First-principles data

| Compound | Symmetry | Functional | Remark | Result |
|---|---|---|---|---|
| MgBe2Se3 (100) | Cmc21, No. 36 | the study of adsorption in HSE06 (starting from r²SCAN+rVV10's structures) | - | Ead of O using HSE06 1.12 eV; Ead of S using HSE06 0.84 eV; HSE06 adsorption energy of O relative to that of S 0.28 eV |
| wurtzite aluminum nitride | P63mc, No. 186 | r2SCAN | no self-trapped carrier was found | STH binding energy 0.00 eV |